{"compound": "clean (-111) face of ZrO2 in the monoclinic phase", "system": "surface Zr atom (bonded to 6 O, and to Cl of the adsorbate; 1.3 Å below the adsorbate-free surface's top heavy atom; one of 2 alike) beside reacted SiH3Cl (split into SiH3 (on O) and Cl (on Zr)), θ = 0.75 nm⁻²", "method": "r2SCAN ΔSCF on r2SCAN+rVV10 geometries", "remark": "its lab check passed, but had no case like this; its calibration, in a metal, may not carry over; other products may be lower; less sure for a transition metal in a compound", "Zr 3d5/2 core-level binding energy (CLBE, from the surface's pre-adsorption vacuum level, aligned to one measured peak) [eV]": 186.80}